AuGaSSe in R3m, on the lattice of InGaSSe by MGGAC → electronic density of states near the Fermi level (within about 0.2 eV) 0.575 states/eV per atom
Ni$_{6}$SnAs in P4/mmm by N12 → electronic density of states near the Fermi level (within about 0.2 eV) 0.594 states/eV per atom
NiAuAgIn in I$\bar{4}$m2 by r²SCAN-L → electronic density of states near the Fermi level (within about 0.2 eV) 0.493 states/eV per atom, Fermi-surface average of v$_{F}$ 6.808 10⁵ m/s
SrCaAg$_{2}$ in Fm$\bar{3}$m by r²SCAN+SOC → electronic density of states near the Fermi level (within about 0.2 eV) 0.749 states/eV per atom, Fermi-surface average of v$_{F}$ 5.881 10⁵ m/s
RuIr$_{2}$Ag in P3m1 by HSE06 → electronic density of states near the Fermi level (within about 0.2 eV) 0.793 states/eV per atom, Fermi-surface average of v$_{F}$ 4.882 10⁵ m/s, Voigt–Reuss–Hill shear modulus 93.15 GPa, E$_{VRH}$ 249.0 GPa, elastic stiffness coefficient c$_{11}$ 473.8 GPa, elastic stiffness coefficient c$_{12}$ 196.7 GPa
HgSbP in Cm, -0.8% [010] uniaxial strain by HSE12s → electronic density of states near the Fermi level (within about 0.2 eV) 0.049 states/eV per atom
Ga$_{4}$AlN$_{2}$P$_{3}$ in R3m by r²SCAN → electronic density of states near the Fermi level (within about 0.2 eV) 0.043 states/eV per atom
NiSi in Pmmn, +3% shear strain between [010] and [100] by AM05 → electronic density of states near the Fermi level (within about 0.2 eV) 0.283 states/eV per atom, Fermi-surface average of v$_{F}$ 5.699 10⁵ m/s